Crystal & Symmetry & Theory & Result \\
\hline
Mg$_2$Rh$_6$C & Fm$\bar{3}$m & r2SCAN & Rh 4d contribution to N(E$_F$) in states per eV per Rh atom 0.71; C 2p contribution to N(E$_F$) in states per eV per C atom 0.27 \\
ZrPdIn & P6$_3$/mmc & r2SCAN & Zr 4d contribution to N(E$_F$) in states per eV per Zr atom 0.78; Pd 4d contribution to N(E$_F$) in states per eV per Pd atom 0.20; In 5s contribution to N(E$_F$) in states per eV per In atom 0.061; In 5p contribution to N(E$_F$) in states per eV per In atom 0.35 \\